First-principles data

At the DFT (PBEsol) level, In incorporated on the Cd sublattice (site 2 of 3) in ordered Mg$_{0.25}$Cd$_{0.75}$Te (R3m, No. 160) (1-in-12 replacement) shows a substitutional energy of 0.91 eV.

According to PET-OMat-S+D3(BJ) (machine-learned potential), S substituting for Se (site 1 of 4) in BiSbSe2Te (Cm) (1 in 12) has a substitutional energy of -0.05 eV.

According to PBE+D3, S incorporated on the As sublattice in GaAs (gallium arsenide) (I$\bar{4}$m2, No. 119) (biaxial ε$_∥$ = -3% on (001), doping level 1/16) (remark: doubtful: it includes the strain energy of another functional's geometry) has a substitutional energy of 0.05 eV.

At the SevenNet-l3i5+D3(BJ) (machine-learned potential) level, Ge incorporated on the Al sublattice (site 2 of 4) in Al$_2$GaInN$_4$ (Cm, No. 8) (1-in-8 replacement) shows a substitutional energy of 2.89 eV.

According to DFT (PBEsol), Cd incorporated on the Al sublattice in ordered In$_{0.5}$Al$_{0.5}$P (P$\bar{4}$m2, No. 115) (1-in-8 replacement) has a substitutional energy of 1.74 eV.

At the MACE-MPA-0+D3(BJ) (machine-learned potential) level, Cl substituting for S (next to 3 In) in InGaSSe (P3m1) (1 in 8) shows a substitutional energy of -0.34 eV.

At the DFT (PBE) level, In incorporated on the Si sublattice in Si$_4$GeC$_3$ (P$\bar{4}$3m, No. 215) (1-in-16 replacement) (remark: doubtful) shows a substitutional energy of 1.73 eV.

According to PET-OMat-S (machine-learned potential), Mo incorporated on the vanadium sublattice in vanadium aluminum carbide MAX phase (P6$_3$/mmc, No. 194) (1-in-16 replacement) has a substitutional energy of 0.60 eV.

According to PET-OMat-S (machine-learned potential), Si substituting for Al in AlSb (P3m1) (1 in 18) has a substitutional energy of 1.11 eV.

According to DFT (PBEsol), In incorporated on the Mg sublattice in Y$_2$MgC$_2$ (P$\bar{6}$m2, No. 187) (1-in-7 replacement) has a substitutional energy of -0.15 eV.

According to DFT (PBEsol), Pd substituting for Ru in RuNiAl4 (R-3m) (1 in 4) has a substitutional energy of -1.12 eV.

According to DFT-LDA, Ge incorporated on the Al sublattice (site 2 of 3) in Al$_3$GaIn$_2$N$_6$ (P3m1, No. 156) (1-in-9 replacement) (remark: doubtful: it includes the strain energy of another functional's geometry) has a substitutional energy of 3.45 eV.